Calculated properties

Boltzmann equation in r2SCAN predicts that Mo₃Zn₂N [P4₁32] (remark: without scattering by electrons; metallic, and in good metals electrons carry most of the heat; the lattice part leaves out scattering by electrons, so may be too high) has a κL,max/κL,min at 300 K (r2SCAN, BTE) of 1.00, a smallest eigenvalue of the κL tensor at 300 K (r2SCAN-BTE) of 3.55 W/m·K and a Tr(κL)/3 (r2SCAN, T = 300 K) of 3.55 W/m·K. phonons alone in r2SCAN, at 300 K predicts that ScAg₂In₄ [P4/mmm] has an electron MFP at 300 K (r²SCAN, incl. SOC correction if any) of 10.6 nm and a phonon contribution to the electrical resistivity at 300 K of 16.91 μΩ cm. Boltzmann equation in PET-MAD, on a structure that the potential relaxed and DFT didn't gives La₃Ga₅O₁₂ [Ia3̄d] (temperature: 300) an average phonon thermal conductivity at 300 K from Boltzmann transport with an ML potential of 6.83 W/m·K, a lattice thermal conductivity along the most conductive direction at 300 K from the Boltzmann transport equation with a machine-learned potential of 6.83 W/m·K, a min. principal κL (300 K, BTE, MLIP) of 6.83 W/m·K, a ratio of κL along the most conductive direction to that along the least conductive at 300 K (Boltzmann transport, ML interatomic potential) of 1.00, a MLIP-BTE average κ_lat at 300 K with no isotope scattering of 6.84 W/m·K and a MLIP-BTE average phonon linewidth normalized by frequency at 300 K of 1.93 %. DFT (r2SCAN) gives Co₃Al₂Si [P3̄m1] a G of 118 GPa and an elastic modulus of 298 GPa. G₀W₀@r2SCAN (with r2SCAN's spin-orbit coupling added) predicts that NaSrAs [P6̄2m] has a calculated minimum direct band gap (G0W0+SOC) of 1.90 eV and a smallest vertical gap minus band gap by single-shot GW including spin-orbit effects of 0.00 eV. AMSET without the carriers' screening of phonons (r2SCAN's bands fitted to HSE06's, with spin-orbit coupling) gives CdBe4Te5 [I-4] (temperature: 900, bands: hse06, carriers: electrons, doping: 19) an n-type Seebeck coefficient S (10¹⁹ cm⁻³, 900 K, AMSET) of -461 μV/K, a maximum n-type power factor at 900 K (AMSET) of 27.3 μW/(cm K²), an AMSET power factor at 900 K and optimal electron doping along the most favourable axis of 32.9 μW/(cm K²), an AMSET n-type PF_best/PF_worst at 900 K and the optimal doping for the best axis of 1.4 and a zT_max (n-type, 900 K, assumed κ_lat) of 1.35. r2SCAN's bands fitted to HSE06's (without spin-orbit coupling) predicts that BeSnSb₂ [I4̄2d] (temperature: 900, bands: hse06, carriers: holes, doping: 19) has a HSE06 bandgap used in the calculation of 0.47 eV. DFT (r2SCAN) gives Zr₃Se₂S₂ [C2/m] a magnetization M of 0.0 μB/atom.